Calculated properties

Task: estimate the LAK on r2SCAN+rVV10 geometries result for N-substituted γ-InSe (R3m, 2% N on the Se site, 3.4×10²⁰ cm⁻³) (bulk layered host, neutral dopants in periodic supercell geometry at the site neighboring 3 In (bottom half of the layer in z), lattice held at undoped r2SCAN+rVV10 values, site sym. 3m, w/o SOC) (remark: not checked against measurements; another form is close in energy, and other methods may prefer it; its carriers are neither clearly free nor bound; the valence band edge is ill-defined).
Answer: calculated mean energy of the minority-spin N p level in the gap relative to the VBM 0.17 eV, calculated bottom of the minority-spin N p level in the gap above the valence band edge 0.11 eV, calculated E_top(N p, minority spin, in gap) − E_VBM 0.20 eV, fractional occupation of the minority-spin N p level within the gap 1.0 % and fraction on the nitrogen atom of the minority-spin N p level in the gap 37 %